Calculated properties

Within ωB97X-D3(BJ), the gas-phase reaction MoF6 + Si(CH3)(OSiH3)3 → Mo(CH3)F5 + SiF(OSiH3)3 (second reactant: a molecular model of a methyl; surface modeled: a low-k organosilicate) is found to have a d(Mo-F) for the reacting bond of reactant 1 of 1.82 Å, a Mayer's bond order for the reacting molybdenum-fluorine bond in the first-listed reactant of 0.97, a Hirshfeld charge of Mo in the first reactant of 1.15 e, a separation between the Si and C atoms of the second reactant's reacting bond of 1.84 Å, a Mayer bond order in reactant 2 of the Si–C bond involved in the reaction of 1.22 and a net atomic charge of the reacting Si in reactant 2 by Hirshfeld partitioning of 0.57 e.
Within ωB97X-D3(BJ), the gas-phase ligand exchange MoOF4 + SiH2Cl2 → MoOClF3 + SiH2ClF is found to have a d(Mo-F) for the reacting bond of reactant 1 of 1.84 Å, a Mayer's bond order for the reacting molybdenum-fluorine bond in the first-listed reactant of 0.90, a Hirshfeld charge of Mo in the first reactant of 1.13 e, a separation between the Si and Cl atoms of the second reactant's reacting bond of 2.04 Å, a Mayer bond order in reactant 2 of the Si–Cl bond involved in the reaction of 1.18 and a q(Si) (Hirshfeld, second reactant) of 0.35 e.
Within ωB97X-D3(BJ), the gas-phase reaction MoOF4 + SiH(OSiH3)3 → MoH(O)F3 + SiF(OSiH3)3 (second reactant: a molecular model of a hydride; surface modeled: silica) is found to have a d(Mo-F) for the reacting bond of reactant 1 of 1.84 Å, a Mayer's bond order for the reacting molybdenum-fluorine bond in the first-listed reactant of 0.90, a Hirshfeld charge of Mo in the first reactant of 1.13 e, a separation between the Si and H atoms of the second reactant's reacting bond of 1.47 Å, a Mayer bond order in reactant 2 of the Si–H bond involved in the reaction of 0.97 and a net atomic charge of the reacting Si in reactant 2 by Hirshfeld partitioning of 0.56 e.
Within ωB97X-D3(BJ), the reactant complex of the gas-phase ligand exchange MoO2F2 + SiH3N(CH3)2 → MoO2(N(CH3)2)F + SiH3F (singlet) is found to have a length of the Mo–F bond that is cleaved in the reaction of 1.91 Å, a Mo-F Mayer bond order (bond broken by the reaction) of 0.68, a length of the Si–N bond that is cleaved in the reaction of 1.80 Å, a Si-N Mayer bond order (bond broken by the reaction) of 0.82, a molybdenum–nitrogen distance for the bond that the reaction forms of 2.27 Å and a Mayer bond order of the new Mo–N bond made by the reaction of 0.45.
Within ωB97X-D3(BJ), a ligand-exchange intermediate for MoO2F2(g) + AlCl3(g) → MoO2ClF(g) + AlCl2F(g) (S = 0, new bonds formed and old bonds not yet broken) is found to have a length of the Mo–F bond that is cleaved in the reaction of 2.14 Å, a Mo-F Mayer bond order (bond broken by the reaction) of 0.29, a length of the Al–Cl bond that is cleaved in the reaction of 2.24 Å, an Al-Cl Mayer bond order (bond broken by the reaction) of 0.68, a molybdenum–chlorine distance for the bond that the reaction forms of 2.49 Å and a Mayer bond order of the new Mo–Cl bond made by the reaction of 0.61.
the product complex of the gas-phase abstraction MoOF4 + CH3 → MoOF3 + CH3F (doublet) was studied in ωB97X-D3(BJ), where its length of the Mo–F bond that is cleaved in the reaction equals 2.25 Å, its Mo-F Mayer bond order (bond broken by the reaction) equals 0.20, its carbon–fluorine distance for the bond that the reaction forms equals 1.43 Å and its Mayer bond order of the new C–F bond made by the reaction equals 0.74.
gaseous MoF3Cl⁻ (quartet, anion of: chlorotrifluoromolybdenum) was studied in ωB97X-D3(BJ), where its r(Mo-F) (center to ligand) equals 1.927 Å, its d(Mo–Cl) equals 2.393 Å, its smallest ∠(Cl–Mo–F) equals 90 °, its ∠(Cl–Mo–F)_max equals 180 °, its smallest angle subtended at molybdenum by two bonded fluorine atoms equals 90 ° and its maximum F–Mo–F valence angle equals 179 °.
gaseous MoF2⁻ (sextet, anion of: molybdenum difluoride) was studied in ωB97X-D3(BJ) (remark: a ground state's spin is unsure), where its r(Mo-F) (center to ligand) equals 2.052 Å and its F-Mo-F bond angle equals 180 °.
the transition state of the gas-phase reaction MoOF4 + Si(NH2)(OSiH3)3 → MoO(NHSi(OSiH3)3)F3 + HF (singlet path; second reactant: a molecular model of an amino group on oxide; surface modeled: silicon oxynitride) was studied in ωB97X-D3(BJ), where its length of the Mo-F bond being cleaved equals 2.30 Å, its bond order (Mayer) of the Mo–F bond undergoing cleavage equals 0.39, its length of the H-N bond being cleaved equals 1.33 Å, its bond order (Mayer) of the H–N bond undergoing cleavage equals 0.35, its forming Mo–N bond length equals 2.08 Å and its Mayer bond index for the forming Mo-N bond equals 0.78.
the transition state of the gas-phase reaction MoF6 + cyclo[CH2SiH2CH2SiH2] → Mo(CH2SiH2CH2SiH2F)F5 (singlet path; second reactant: a molecular model of a carbosilane ring of two Si; surface modeled: a low-k organosilicate) was studied in ωB97X-D3(BJ), where its length of the Mo-F bond being cleaved equals 2.00 Å, its bond order (Mayer) of the Mo–F bond undergoing cleavage equals 0.59, its length of the Si-C bond being cleaved equals 2.06 Å, its bond order (Mayer) of the Si–C bond undergoing cleavage equals 0.64, its forming Mo–C bond length equals 2.36 Å and its Mayer bond index for the forming Mo-C bond equals 0.70.
Within ωB97X-D3(BJ), an intermediate of the gas-phase ligand exchange MoOF4 + Al(CH3)2Cl → MoOClF3 + Al(CH3)2F (singlet, with both the old and the new bonds) is found to have a length of the Mo–F bond that is cleaved in the reaction of 2.20 Å, a Mo-F Mayer bond order (bond broken by the reaction) of 0.30, a length of the Al–Cl bond that is cleaved in the reaction of 2.39 Å, an Al-Cl Mayer bond order (bond broken by the reaction) of 0.43, a molybdenum–chlorine distance for the bond that the reaction forms of 2.43 Å and a Mayer bond order of the new Mo–Cl bond made by the reaction of 0.77.
Within ωB97X-D3(BJ), the gas-phase reaction MoOF4 + cyclo[CH2SiH2CH2SiH2] → MoO(CH2SiH2CH2SiH2F)F3 (second reactant: a molecular model of a carbosilane ring of two Si; surface modeled: a low-k organosilicate) is found to have a product Mo-F distance for the bond that was broken of 4.26 Å, a Mayer bond order of the broken Mo-F bond in the product of 0.00, a product Mo-C bond length (bond formed by the reaction) of 2.09 Å, a Mayer bond order between the newly bonded Mo and C atoms in the product of 1.06, a product Si-F bond length (bond formed by the reaction) of 1.61 Å and a Mayer bond order between the newly bonded Si and F atoms in the product of 1.03.
the transition state of the gas-phase reaction MoOF4 + SiF(OH)(OSiH3)2 → MoO(OSiF(OSiH3)2)F3 + HF (singlet path; second reactant: a molecular model of a silanol beside a fluoride; surface modeled: silica) was studied in ωB97X-V, where its length of the Mo-F bond being cleaved equals 2.17 Å, its bond order (Mayer) of the Mo–F bond undergoing cleavage equals 0.44, its length of the H-O bond being cleaved equals 1.17 Å, its bond order (Mayer) of the H–O bond undergoing cleavage equals 0.49, its forming Mo–O bond length equals 2.06 Å and its Mayer bond index for the forming Mo-O bond equals 0.60.